Simulation summary

1. amorphous Si63Sr21Y9Zr7 oxynitride with 17% N: r²SCAN+rVV10 (remark: a learned potential made the glass) density (d) 3.473 g/cm^3, Young's modulus 82.4 GPa, average coordination number of the cations 5.00, average bond length d_avg 2.075 angstrom, ΔE_f -2.86 eV/atom
2. amorphous Ge50In14Te36: r²SCAN+rVV10 (remark: a learned potential made the glass) density (d) 5.610 g/cm^3, Young's modulus 40.3 GPa, mean number of nearest neighbours 3.45, average bond length d_avg 2.679 angstrom, ΔE_f 0.000212 eV/atom
3. amorphous Ge30Sb19Sn12Te39: r²SCAN+rVV10 (remark: a learned potential made the glass) density (d) 5.798 g/cm^3, Young's modulus 31.6 GPa, mean number of nearest neighbours 3.11, average bond length d_avg 2.787 angstrom, ΔE_f 0.0294 eV/atom
4. amorphous GeTeSe (atomic ratio Ge:Te:Se = 5:89:6): r²SCAN+rVV10 (remark: a learned potential made the glass) density (d) 5.605 g/cm^3, Young's modulus 18.3 GPa, mean number of nearest neighbours 2.29, average bond length d_avg 2.782 angstrom, ΔE_f 0.103 eV/atom
5. amorphous Sb20S48Se32: r²SCAN+rVV10 (remark: a learned potential made the glass) density (d) 3.827 g/cm^3, Young's modulus 15.6 GPa, average bond length d_avg 2.400 angstrom, ΔE_f -0.0225 eV/atom
6. amorphous GeTeSe (atomic ratio Ge:Te:Se = 34:53:13): r²SCAN+rVV10 (remark: a learned potential made the glass) density (d) 5.242 g/cm^3, Young's modulus 23.4 GPa, mean number of nearest neighbours 2.73, average bond length d_avg 2.615 angstrom, ΔE_f 0.00815 eV/atom
7. amorphous In39Ga26Sn26Al9 oxide: r²SCAN+rVV10 (remark: a learned potential made the glass) density (d) 6.215 g/cm^3, Young's modulus 123 GPa, average coordination number of the cations 5.39, average bond length d_avg 2.048 angstrom, ΔE_f -1.94 eV/atom
8. amorphous Co3TaZr: r2SCAN meta-GGA (remark: a learned potential made the glass) density (d) 10.37 g/cm^3, mean number of nearest neighbours 12.3, average bond length d_avg 2.742 angstrom, ΔE_f -0.0311 eV/atom
9. amorphous Zn–In–Sn–O (21.1 at.% Zn, 11.4 at.% In, 9.7 at.% Sn and 57.7 at.% O): r²SCAN+rVV10 (remark: a learned potential made the glass) density (d) 6.378 g/cm^3, Young's modulus 107 GPa, average coordination number of the cations 5.09, average bond length d_avg 2.065 angstrom, ΔE_f -1.68 eV/atom
10. amorphous Sn–Zn–Ge–O (14.3 at.% Sn, 13.2 at.% Zn, 10.2 at.% Ge and 62.3 at.% O): r²SCAN+rVV10 (remark: a learned potential made the glass) density (d) 5.674 g/cm^3, Young's modulus 98.7 GPa, average coordination number of the cations 4.97, average bond length d_avg 1.979 angstrom, ΔE_f -1.70 eV/atom
11. amorphous GeSiAsTe (atomic ratio Ge:Si:As:Te = 16:13:29:42): r²SCAN+rVV10 (remark: a learned potential made the glass) density (d) 4.832 g/cm^3, Young's modulus 24.1 GPa, mean number of nearest neighbours 2.88, average bond length d_avg 2.549 angstrom, ΔE_f 0.0576 eV/atom
12. amorphous Ti–Zn–Ta–Ge–O (16.8 at.% Ti, 9.6 at.% Zn, 5.3 at.% Ta, 3.9 at.% Ge and 64.3 at.% O): r²SCAN+rVV10 (remark: a learned potential made the glass) density (d) 5.100 g/cm^3, Young's modulus 103 GPa, average coordination number of the cations 5.17, average bond length d_avg 1.939 angstrom, ΔE_f -2.73 eV/atom
13. amorphous In–Ge–O (30.8 at.% In, 7.7 at.% Ge and 61.5 at.% O): r²SCAN+rVV10 (remark: a learned potential made the glass) density (d) 6.393 g/cm^3, Young's modulus 95.8 GPa, average coordination number of the cations 5.42, average bond length d_avg 2.098 angstrom, ΔE_f -1.78 eV/atom
14. amorphous Hf–Al–O–N (32.8 at.% Hf, 6.7 at.% Al, 30.3 at.% O and 30.3 at.% N): r²SCAN+rVV10 (remark: a learned potential made the glass) density (d) 9.110 g/cm^3, Young's modulus 166 GPa, average coordination number of the cations 5.58, average bond length d_avg 2.102 angstrom, ΔE_f -2.60 eV/atom
15. amorphous In69Sn31 oxide: r²SCAN+rVV10 (remark: a learned potential made the glass) density (d) 6.678 g/cm^3, Young's modulus 112 GPa, average coordination number of the cations 5.69, average bond length d_avg 2.129 angstrom, ΔE_f -1.76 eV/atom
16. amorphous FeZrB (atomic ratio Fe:Zr:B = 82:6:12): r2SCAN meta-GGA (remark: a learned potential made the glass) density (d) 7.406 g/cm^3, mean number of nearest neighbours 12.3, average bond length d_avg 2.557 angstrom, ΔE_f 0.0436 eV/atom
17. amorphous Si–Sr–O–N (33.7 at.% Si, 3.7 at.% Sr, 45.7 at.% O and 16.9 at.% N): a learned potential mass per unit volume 2.727 g/cm^3, atomic density (N) 73.30 atoms/nm³, average coordination number of the cations 4.292
18. amorphous Ge49Te51: r²SCAN+rVV10 (remark: a learned potential made the glass) density (d) 5.524 g/cm^3, Young's modulus 30.0 GPa, mean number of nearest neighbours 2.99, average bond length d_avg 2.698 angstrom, ΔE_f 0.0647 eV/atom
19. amorphous GeAsTe (atomic ratio Ge:As:Te = 37:24:39): r²SCAN+rVV10 (remark: a learned potential made the glass) density (d) 5.294 g/cm^3, Young's modulus 29.6 GPa, mean number of nearest neighbours 3.00, average bond length d_avg 2.601 angstrom, ΔE_f 0.0803 eV/atom
20. amorphous FeCoAlP (atomic ratio Fe:Co:Al:P = 38:24:14:24): r2SCAN meta-GGA (remark: a learned potential made the glass) density (d) 6.535 g/cm^3, mean number of nearest neighbours 11.7, average bond length d_avg 2.537 angstrom, ΔE_f -0.215 eV/atom
21. amorphous Si–Al–O–N (33.6 at.% Si, 5 at.% Al, 35 at.% O and 26.4 at.% N): r²SCAN+rVV10 (remark: a learned potential made the glass) density (d) 2.721 g/cm^3, Young's modulus 147 GPa, average coordination number of the cations 4.00, average bond length d_avg 1.702 angstrom, ΔE_f -2.07 eV/atom
22. amorphous GeSbTeSe (atomic ratio Ge:Sb:Te:Se = 31:19:6:44): r²SCAN+rVV10 (remark: a learned potential made the glass) density (d) 5.029 g/cm^3, Young's modulus 26.0 GPa, mean number of nearest neighbours 2.86, average bond length d_avg 2.568 angstrom, ΔE_f -0.105 eV/atom
23. amorphous SbTeSe (atomic ratio Sb:Te:Se = 32:50:18): r²SCAN+rVV10 (remark: a learned potential made the glass) density (d) 5.707 g/cm^3, Young's modulus 22.3 GPa, mean number of nearest neighbours 2.60, average bond length d_avg 2.833 angstrom, ΔE_f -0.0396 eV/atom
24. amorphous Zr–Si–Hf–O (13.7 at.% Zr, 11 at.% Si, 8.7 at.% Hf and 66.7 at.% O): r²SCAN+rVV10 (remark: a learned potential made the glass) density (d) 5.309 g/cm^3, Young's modulus 105 GPa, average coordination number of the cations 5.54, average bond length d_avg 1.998 angstrom, ΔE_f -3.41 eV/atom